First-principles data

RPBE on rescaled r2SCAN geometries gives a free-standing [110] NW (diameter 1.58 nm) of titanium nitride (TiN) in Fm-3m (62 atoms per repeat, as Ti31N31) an electronic density of states at the Fermi energy, N(EF) of 0.346 states/(eV atom).
PBEsol on rescaled r2SCAN geometries predicts that a freestanding 1.3-nm-thick (110)-oriented thin film of scandium trialuminide (Al3Sc) in Pm-3m (9 atomic layers, both faces Al-terminated, with 4.2 Cl atoms/nm² adsorbed in an ordered layer on the top face) has a DOS(EF) normalised by the number of atoms in the conductor of 0.429 states/(eV atom).
LDA on PBEsol geometries gives randomly distributed Nb_Ni substitutional defects in nickel monosilicide (NiSi) in Pnma (12.0 per 100 lattice sites, or 24% of the Ni sites) (remark: the lattice partly rebuilt itself on relaxing; a cell changed shape, which a film might not allow; not fully relaxed) an electronic density of states at the Fermi energy, N(EF) of 0.40 states/(eV atom).
r2SCAN on PBEsol geometries predicts that randomly placed Cl atoms on Zr sites in Al3Zr in I4/mmm (D023 structure, 5.8 per 100 lattice sites, or 23% of the Zr sites) (remark: many defects may have changed form on relaxing) has an electronic density of states at the Fermi energy, N(EF) of 0.26 states/(eV atom).